DFT results

According to LAK on r²SCAN geometries, an O atom (bonded to 1 In, 2 Ga and 1 Zn; 2.74 Å from the defect) at an O vacancy (charge 0; the missing O was bonded to 1 In, 1 Ga and 2 Zn; nearest metals Ga at 1.6 Å, Zn at 1.9 Å, Zn at 2.5 Å, In at 2.5 Å and Ga at 3.5 Å) in melt-quenched amorphous InGaZnO4 (quench rate 3 K/ps) (remark: such values missed their lab check; a learned potential made the glass) has a quadrupole coupling C_Q of ¹⁷O of -3.44 MHz.